According to revPBE, the (100) surface of ZrAgZnC2 (I-4m2) (8.1 Å film) (remark: doubtful) has a WF of 4.02 eV. At the DFT-PBE level, MgZnSi2O6 (R3) shows a ρ of 4.366 g/cm³, a nearest-neighbor distance averaged over all atoms of 1.832 Å, a cell length a of 4.794 Å, a cell parameter along the c axis of 13.87 Å and an average distance d_avg from Si to the 6 nearest atoms of 1.813 Å. At the EAM (force field) level, the AgPb (110) surface (Pm-3m) (12.9 Å slab) shows a surface formation energy of 0.55 J/m². According to SevenNet-l3i5 (machine-learned potential), WIrO4 (Cmmm) has a compression modulus of 204 GPa.